Computed values

In-Zn-O in the amorphous phase (In:Zn at. ratio 1:1), O atom (bonded to 3 In and 1 Zn; 2.79 Å from the defect) at an O vacancy (charge +2; the missing O was bonded to 4 In; nearest metals In at 2.3 Å, In at 2.3 Å, In at 2.3 Å, In at 2.5 Å and In at 3.3 Å) by HSE06 on r2SCAN geometries (remark: such values missed their lab check; a learned potential made the glass; the structure isn't a minimum in HSE06; includes a lasting rearrangement of the glass) => ¹⁷O quadrupolar coupling constant C_Q 2.90 MHz
a-InGaZnO4, O atom (bonded to 2 Ga and 1 Zn; 3.67 Å from the defect) at interstitial H (charge -1; as a hydroxyl; nearest metals Ga at 2.2 Å, Zn at 2.3 Å, Ga at 2.7 Å, Ga at 2.7 Å and In at 3.0 Å) by LAK on r2SCAN geometries (remark: such values missed their lab check; a learned potential made the glass; metals trap two of the electrons, and in HSE06 such forms are almost never as stable as charge +1) => ¹⁷O quadrupolar coupling constant C_Q 3.94 MHz
amorphous oxide with a metal composition of In:Ga:Zn = 5:1:3, O atom (bonded to 4 In at 2.18 to 2.33 Å), defect-free, quenched sample 4 by DFT-r2SCAN (remark: such values missed their lab check; a learned potential made the glass) => ¹⁷O quadrupolar coupling constant C_Q 2.14 MHz, electric field gradient asymmetry parameter 0.45
amorphous oxide with a metal composition of In:Ga:Zn = 5:1:6, O atom (bonded to 1 In and 3 Zn; 3.04 Å from the defect) at an O vacancy (charge +2; the missing O was bonded to 2 In and 2 Zn; nearest metals Zn at 2.0 Å, Zn at 2.4 Å, In at 2.4 Å, In at 2.7 Å and Zn at 3.0 Å) by HSE06 on r2SCAN geometries (remark: such values missed their lab check; a learned potential made the glass) => ¹⁷O quadrupolar coupling constant C_Q -2.22 MHz
amorphous oxide with a metal composition of In:Ga:Zn = 2:2:1, O atom (bonded to 3 In and 1 Zn at 1.98 to 2.24 Å), defect-free, quenched sample 1 by HSE06 on r2SCAN geometries (remark: such values missed their lab check; a learned potential made the glass; the sign means little, as η is near 1) => ¹⁷O quadrupolar coupling constant C_Q -1.60 MHz
amorphous oxide with a metal composition of In:Ga:Zn = 2:1:1, O atom (bonded to 2 In and 1 Ga; 3.15 Å from the defect) at interstitial H (charge -1; as H on metal; nearest metals Ga at 1.6 Å, Zn at 2.4 Å, In at 2.7 Å, In at 3.3 Å and In at 3.3 Å) by LAK on r2SCAN geometries (remark: such values missed their lab check; a learned potential made the glass; usually not the lowest form at this charge) => ¹⁷O quadrupolar coupling constant C_Q 4.86 MHz
amorphous oxide with a metal composition of In:Ga:Zn = 2:3:1, O atom (bonded to 1 In, 1 Ga and 1 Zn; 3.53 Å from the defect) at an O vacancy holding two H (charge +2; as one H on metal and a hydroxyl; the missing O was bonded to 2 In, 1 Ga and 1 Zn; nearest metals Ga at 1.8 Å, In at 2.2 Å, Zn at 2.5 Å, In at 2.5 Å and In at 3.6 Å) by HSE06 on r2SCAN geometries (remark: such values missed their lab check; a learned potential made the glass) => ¹⁷O quadrupolar coupling constant C_Q 5.43 MHz
amorphous oxide with a metal composition of In:Ga:Zn = 1:2:1, O atom (bonded to 1 In, 1 Ga and 1 Zn; to 2 In and 1 Ga without the defect; 2.75 Å from the defect) at an O vacancy holding two H (charge +2; as one H on metal and a hydroxyl; the missing O was bonded to 2 In, 1 Ga and 1 Zn; nearest metals Zn at 2.0 Å, Ga at 2.1 Å, In at 2.5 Å, In at 2.9 Å and Ga at 3.2 Å) by DFT-r2SCAN (remark: such values missed their lab check; a learned potential made the glass) => ¹⁷O quadrupolar coupling constant C_Q 3.55 MHz, electric field gradient asymmetry parameter 0.38